According to PET-OMat-S (machine-learned potential), CoRhBaP$_{2}$ (space group I$\bar{4}$m2, #119) (remark: without LO-TO splitting) has a highest optical phonon frequency at Γ of 367 cm^-1.
At the DFT (PBEsol) level, cubic zinc monosulfide (+1% (111) biaxial strain) shows a ΔE vs. the undeformed cell of 1.334 meV per atom and an average in-plane normal stress (+ tensile, − compressive) of 1.553 GPa.
According to rVV10, TiWSeTe3 (space group P3m1) has an atomic volume of 26.0 Å3/atom.
At the DFT (PBEsol) level, Ga$_{3}$Zn$_{2}$Sr (space group P6/mmm, #191) shows a density of states N(E) averaged over approximately E$_{F}$ ± 0.2 eV of 0.344 states/eV per atom, a G$_{H}$ of 24.94 GPa, an isotropic Young's modulus in the Voigt–Reuss–Hill (VRH) scheme of 65.50 GPa, a stiffness matrix element C11 of 91.26 GPa, a stiffness matrix element C12 of 35.74 GPa and a stiffness matrix element C13 of 38.53 GPa.
At the r2SCAN meta-GGA level, Ga$_{4}$Ta$_{4}$Sc$_{3}$Hf (space group I4mm, #107) (uniaxially strained by -1.5% along [100]) shows an atomic volume of 19.0 Å3/atom.
At the vdW-DF2 level, TiS (space group P63/mmc) (-3.6% uniaxial strain along [1-100], other dimensions held) shows a lowest zone-center optical phonon frequency (negative if imaginary) of 214.2 cm^-1.
At the r2SCAN meta-GGA level, RhIr$_{2}$ScB$_{2}$ (space group Cmmm, #65) shows an atomic volume of 12.8 Å3/atom.
At the r2SCAN meta-GGA level, Rb4Li2BiSb (space group Amm2) (+1.5% uniaxial strain along [001]) (remark: without LO-TO splitting) shows a highest optical phonon frequency at Γ of 421 cm^-1.
According to r2SCAN meta-GGA, In$_{3}$CuSb$_{2}$Te$_{2}$ (space group P$\bar{4}$m2, #115) has a unit-cell parameter a of 4.546 Å, a lattice constant c of 12.69 Å, a volumetric mass density of 5.742 g/cm^3, an average distance from each atom to its closest neighbor of 2.741 Å, a d$_{min}$(Cu–first shell) of 2.617 Å and a distance from copper to the furthest atom in its first coordination sphere of 2.617 Å.
According to DFT (PBEsol), Y$_{4}$SbP$_{2}$Se (space group P2/m, #10) (using the Y$_{4}$AsP$_{2}$Se cell parameters) has a lowest zone-center optical phonon frequency (negative if imaginary) of 92.81 cm^-1.
At the MS0 level, PdBaGe$_{3}$ (space group I4mm, #107) (uniaxially strained by -2% along [110]) shows an atomic volume of 21.3 Å3/atom.
According to HSE06 hybrid DFT, In$_{3}$ZrHfMg (space group I4/mmm, #139) has a computed energy band gap of 0.00 eV.